DFT results

| Compound | Space group | Theory | Density of states within about 0.2 eV of the Fermi level [states/eV per atom] |
|---|---|---|---|
| AuOCl | P1̄, #2 | rVV10 | 0.262 |